First-principles data

α-cristobalite SiO2(101) with 4.9 single silanols per nm², band of the bend of OH bonded to Si (the highest in wavenumber of 3 such; one mode per cell) at the reacting site before the step Hf-O-H* + TiCl4 → Hf-O-TiCl3* + HCl (earlier: HfCl4 binds at O-H and loses Cl as HCl, then H2O replaces the grafted group's Cl with OH, releasing HCl (three times)), 1.6 nm² cell
functional: rev-vdW-DF2
remark: such values missed their lab check in r2SCAN+rVV10
harmonic normal-mode frequency: 1074 cm-1